DFT results

compound; system; method; remark; impurity segregation energy from substitutional solution in bulk molybdenum, energetically most favourable site (negative if bound) [eV]
Ga at the Σ13 (510)[001] symmetric tilt grain boundary in bcc Mo; one solute atom per 0.76 nm²; r2SCAN; this method missed its lab check; -0.67